## w-AlN, defect pair of Al-site B and N-site C, charge +2, spin 1/2, about Cs symmetry, nucleus: Al with 4 N at 1.86 to 2.02 Å, 3.13 Å from the atom with the most spin, mean of 2 alike
HSE06 results
remark: the isotropic part lacks core polarization
²⁷Al Fermi contact coupling A_iso: 33.7 MHz
b(²⁷Al) = (A∥ − A_iso)/2: 3.34 MHz

## sapphire (Al2O3), defect pair of Al-site Hf and Al-site Zr, charge +1, spin 1/2, about C3 symmetry, nucleus: Al with 6 O at 1.81 to 1.99 Å, 2.93 Å from the atom with the most spin, mean of 3 alike
r2SCAN on HSE06 geometries results
remark: the isotropic part lacks core polarization
²⁷Al Fermi contact coupling A_iso: 3.50 MHz
b(²⁷Al) = (A∥ − A_iso)/2: 0.41 MHz